Calculated properties

* hexagonal Y2MnGa3 (space group P63/mmc, #194), Cu on the Mn site (CuMn), 16.7% Cu: PBEsol+DMFT largest long-lived d-shell local moment in the paramagnetic state 3.249 μB, maximum short-time (τ = 0) d-shell moment 3.474 μB
* monoclinic Li2CoGeS4 (space group Pc, #7): PBEsol+DMFT largest long-lived d-shell local moment in the paramagnetic state 2.779 μB, maximum short-time (τ = 0) d-shell moment 2.829 μB
* BaCo6As4 (space group I4/mmm), (101) surface, 7.4 Å film: PBEsol+DMFT largest long-lived d-shell local moment in the paramagnetic state 0.884 μB, maximum short-time (τ = 0) d-shell moment 1.515 μB, mass enhancement m*/m 2.260
* rhombohedral Cu2MoCl6 (space group R3, #146), 2D form, 1 layer: PBEsol+DMFT largest long-lived d-shell local moment in the paramagnetic state 2.051 μB, maximum short-time (τ = 0) d-shell moment 2.517 μB
* Mo2VSnS8 (space group P3m1), neutral Mo vacancy (site 2 of 2), 36-atom cell: PBEsol+DMFT largest long-lived d-shell local moment in the paramagnetic state 0.556 μB, maximum short-time (τ = 0) d-shell moment 1.832 μB
* 1T-TiSe2 (space group P-3m1, #164): PBEsol+DMFT largest long-lived d-shell local moment in the paramagnetic state 0.081 μB, maximum short-time (τ = 0) d-shell moment 1.470 μB
* Co8Ni (space group I4/mmm): PBEsol+DMFT largest long-lived d-shell local moment in the paramagnetic state 0.843 μB, maximum short-time (τ = 0) d-shell moment 1.642 μB
* Ti2In5, (100) surface slab, about 10 Å thick, with Zn for the outermost In: PBEsol+DMFT largest long-lived d-shell local moment in the paramagnetic state 0.851 μB, maximum short-time (τ = 0) d-shell moment 1.877 μB, mass enhancement m*/m 1.534